Simulation summary

According to r2SCAN+rVV10, the band of the Si-H stretch of SiH bonded to three Si (one mode per cell) at the reacting site after the step SiH4(g) → SiH3* + H* (at the two atoms of one dimer (bare Si and bare Si)) on silicon (001) (clean, 2x1 reconstruction) (2.4 nm² cell) (remark: not checked against measurements; this method's intensities are noisy on Si and Ge, and weak ones by twofold or more; the product may have lower forms) has an infrared intensity (per cell, field normal to the surface) of 9.3 km/mol.
At the GGA-PBEsol level, the band of the Si-O stretch of O bonded to Hf and Si (mixed with the Hf-O stretch of O bonded to Hf and Si; motion of the slab's own bonds; one mode per cell) at the reacting site after the step O-H* + HfCp(NMe2)3 → O-Hf(C5H5)(NMe2)2* + HNMe2 on α-cristobalite SiO2(101) with a single-silanol density of 4.9 nm⁻² (1.6 nm² cell) (remark: not checked against measurements; the product may have lower forms) shows an infrared intensity (per cell, field normal to the surface) of 150 km/mol.